| Formula | Space group | Case | Functional | Remark | Result |
|---|---|---|---|---|---|
| adsorbate-free Mo(110) | - | one impact of a neutral 5 eV Cl atom, incident along the normal, aimed at a point 0.1 Å from the highest Mo atom, on a line that passes 0.10 Å from Mo at the top and 1.47 Å from Mo 2.1 Å below the top, slab at 0 K, depths below the host's highest atom, negative above it | r²SCAN molecular dynamics | one trajectory, not a mean | distance from the projectile to its nearest atom (at 1.3 fs) 3.52 Å; distance from the projectile to its nearest atom (at 11.2 fs) 2.88 Å; distance from the projectile to its nearest atom (at 20.5 fs) 2.23 Å; distance from the projectile to its nearest atom (at 31.4 fs) 1.68 Å; distance from the projectile to its nearest atom (at 37.1 fs) 1.82 Å; distance from the projectile to its nearest atom (at 53.1 fs) 2.92 Å |
| an O vacancy in amorphous In-Ga-Zn oxide (In:Ga:Zn = 2:1:2) | - | 161-atom sample no. 5, Fermi level at the conduction band minimum, against ½O2 | DFT-r2SCAN | a learned potential made the glass; not checked against measurements; corrected for the glass's own relaxation | lowest formation energy plus long-range migration barrier (charge +2) 2.90 eV |
| gas-phase reaction Si(CH3)3(OH) → Si(CH3)2(O) + CH4 | - | - | ωB97M(2)//PBE0-D3(BJ) | not checked against measurements | reaction enthalpy at 298 K 158.6 kJ/mol |
| polar orthorhombic Hf0.5Zr0.5O2 (space group Pca2_1) with 12.5% of the cations replaced by Lu and 12.5% by Nb | - | stress-free, one quasi-random Hf12Zr12Lu4Nb4O64 cell | r²SCAN+rVV10 | - | mean Bader charge of Lu 2.22 e; mean Bader charge of Hf 2.73 e; mean Bader charge of Zr 2.69 e; mean Bader charge of Nb 2.88 e; mean Bader charge of O -1.33 e |
| Ti2N | P42/mnm, no. 136 | H(i) migration, at the highest saddle for diffusion along [001], H next to 6 Ti | DFT-r2SCAN | - | vibrational energy ħω of H in the fixed host (lower of two modes across the path) 70 meV; vibrational energy ħω of H in the fixed host (higher of two modes across the path) 211 meV |
| a-SiBCN (8 at.% H, Si28B24N54C8H10 supercell) | - | reaction Si-N + H2O → Si-OH + H-N of one molecule with one Si-N bond, at one 1.72 Å bond picked as typical, with the attacked Si bonded to 3 N and 1 C, and the leaving N to 1 B and 2 Si at angles of 108° and 117° to the bond | transition-state theory on r²SCAN+rVV10 | not checked against measurements; the glass is a bond-switching model; other bonds change too; this glass's gap and easiest reactions may be those of defects; includes the molecule's move from another atom, where it may react more easily; the attacked bond doesn't fully break; no tunnelling or back reaction | log10 of the rate constant in s⁻¹ (once the molecule is beside the bond, 400 °C) 3.4; log10 of the rate constant in s⁻¹ (once the molecule is beside the bond, 900 °C) 7.6 |
| the intermediate in the aqueous oxidation of the Si-H bond of Si(OSiH3)3-H (a cluster model of silicon's native oxide) by peracetic acid with HF | - | 3 further explicit waters, etchant at 1 mol/L, its parts already together, multistep oxidation; at this point: adduct | B3LYP-D4/C-PCM | - | Si-H distance (bond to the leaving group) 1.484 Å |
| Ni2CaP2 | I4/mmm, no. 139 | - | RPBE | not checked against measurements | squared Drude plasma energy (along a) 16.9 eV²; squared Drude plasma energy (along c) 25.5 eV² |